DFT results

Calculations on a surface Pt atom (bonded to 9 Pt, and to Si of the adsorbate; 0.2 Å above the adsorbate-free surface's top heavy atom; one of 2 alike) beside the adsorbed product of the step SiMe3* → SiMe2* + Me* (earlier: SiMe3(NMe2) dissociates at its bond to NMe2) on bare Pt(111) slab (areal coverage of 0.94 per square nanometer) with RPBE ΔSCF on r²SCAN+rVV10 geometries (remark: its lab check passed, but had no case like this; the program warned about the relaxation's electronic state; the product may have lower forms) yield a core-level Pt 4f7/2 binding energy (from the Fermi level, calibrated to one measured line) of 71.34 eV and a core-level Pt 4f7/2 binding-energy shift (relative to the substrate's own line) of 0.28 eV.